hexagonal tungsten carbide in #187, interstitial oxygen atom (O$_{\mathrm{i}}$), H$_{2}$O/H$_{2}$ atmosphere at 1 bar per gas, in the absence of compound formation / PBEsol on rescaled r²SCAN geometries (remark: not checked against measurements) / log10 of the equilibrium concentration of dissolved O in atoms per host atom at 100 °C -64.7 / log10 of the equilibrium concentration of dissolved O in atoms per host atom at 400 °C -37.2 / log10 of the equilibrium concentration of dissolved O in atoms per host atom at 800 °C -24.3
cubic cobalt in #225, O bound to a monovacancy, ferromagnetic, equilibrium vacancy concentration, p(O$_{2}$) = 1 bar, assuming no compound formation / PBEsol on rescaled RPBE geometries (remark: not checked against measurements) / log10 of the equilibrium concentration of dissolved O in atoms per host atom at 100 °C -11.3 / log10 of the equilibrium concentration of dissolved O in atoms per host atom at 400 °C -7.9 / log10 of the equilibrium concentration of dissolved O in atoms per host atom at 800 °C -6.3
cubic tantalum in #229, O bound to a monovacancy, exposed to O$_{2}$ gas at 1 bar, equilibrium vacancy population, compound formation suppressed / RPBE on rescaled r²SCAN geometries (remark: not checked against measurements; beyond the dilute limit, so only a formal value) / log10 of the equilibrium concentration of dissolved O in atoms per host atom at 100 °C 13.6 / log10 of the equilibrium concentration of dissolved O in atoms per host atom at 400 °C 5.8 / log10 of the equilibrium concentration of dissolved O in atoms per host atom at 800 °C 2.3
cubic ruthenium monosilicide in #221, interstitial oxygen atom (O$_{\mathrm{i}}$), P_O$_{2}$ = 1 bar, solid solution only, compounds not considered / r²SCAN+rVV10 on rescaled r²SCAN geometries (remark: not checked against measurements) / log10 of the equilibrium concentration of dissolved O in atoms per host atom at 100 °C -26.3 / log10 of the equilibrium concentration of dissolved O in atoms per host atom at 400 °C -16.3 / log10 of the equilibrium concentration of dissolved O in atoms per host atom at 800 °C -11.6
TiAl3 in I4/mmm, interstitial O, under 1 bar each of H2O and H2, if no compound forms / r²SCAN (remark: not checked against measurements) / log10 of the equilibrium concentration of dissolved O in atoms per host atom at 100 °C -2.3
Os in P63/mmc, O trapped at a vacancy, vacancies in equilibrium, under 1 bar each of H2O and H2, if no compound forms / RPBE on rescaled r²SCAN geometries (remark: not checked against measurements) / log10 of the equilibrium concentration of dissolved O in atoms per host atom at 100 °C -66.5 / log10 of the equilibrium concentration of dissolved O in atoms per host atom at 400 °C -37.7 / log10 of the equilibrium concentration of dissolved O in atoms per host atom at 800 °C -24.3
cubic vanadium in #229, interstitial oxygen atom (O$_{\mathrm{i}}$), P_O$_{2}$ = 1 bar, solid solution only, compounds not considered / r²SCAN+rVV10 on rescaled r²SCAN geometries (remark: the same calculation in r2SCAN missed its lab check on heats of solution; run without spin, though r2SCAN would give the crystal moments; beyond the dilute limit, so only a formal value) / log10 of the equilibrium concentration of dissolved O in atoms per host atom at 100 °C 61.8 / log10 of the equilibrium concentration of dissolved O in atoms per host atom at 400 °C 32.3 / log10 of the equilibrium concentration of dissolved O in atoms per host atom at 800 °C 18.7
cubic silver in #225, interstitial oxygen atom (O$_{\mathrm{i}}$), P_O$_{2}$ = 1 bar, solid solution only, compounds not considered / r²SCAN (remark: this method missed its lab check on heats of solution) / log10 of the equilibrium concentration of dissolved O in atoms per host atom at 100 °C -5.6 / log10 of the equilibrium concentration of dissolved O in atoms per host atom at 400 °C -5.0 / log10 of the equilibrium concentration of dissolved O in atoms per host atom at 800 °C -4.7
tetragonal copper dialuminide in #140, interstitial oxygen atom (O$_{\mathrm{i}}$), P_O$_{2}$ = 1 bar, solid solution only, compounds not considered / PBEsol on rescaled r²SCAN geometries (remark: not checked against measurements; beyond the dilute limit, so only a formal value) / log10 of the equilibrium concentration of dissolved O in atoms per host atom at 100 °C 45.3 / log10 of the equilibrium concentration of dissolved O in atoms per host atom at 400 °C 22.8 / log10 of the equilibrium concentration of dissolved O in atoms per host atom at 800 °C 12.5